{"formula": "rutile GeO2", "sg": "P42/mnm", "case": "Ga on Ge's site next to a vacancy of O, charge 0, spin 1/2, about Cs symmetry, nucleus: Ge with 6 O at 1.88 to 1.90 Å, 3.41 Å from the atom with the most spin", "xc": "HSE", "remark": "this charge is never the stable one; the isotropic part lacks core polarization", "⁷³Ge principal hyperfine coupling constant of smallest magnitude [MHz]": -36.6, "principal HFCC A(⁷³Ge), intermediate in magnitude [MHz]": -36.6, "principal ⁷³Ge HFCC of greatest magnitude [MHz]": -40.3}
{"formula": "α-Ge", "case": "nitrogen–gallium defect pair (NGe–GaGe), at the measured lattice, charge -1, spin 1/2, about C3v symmetry, nucleus: Ge with 4 Ge at 2.44 to 2.50 Å, 2.5 Å from the atom with the most spin, mean of 6 alike", "xc": "HSE", "remark": "the cell is far too small for this state; sensitive to the k-mesh; rough, as it's sensitive to the k-mesh; the isotropic part lacks core polarization", "⁷³Ge principal hyperfine coupling constant of smallest magnitude [MHz]": -12.6, "principal HFCC A(⁷³Ge), intermediate in magnitude [MHz]": -13.3, "principal ⁷³Ge HFCC of greatest magnitude [MHz]": -15.0}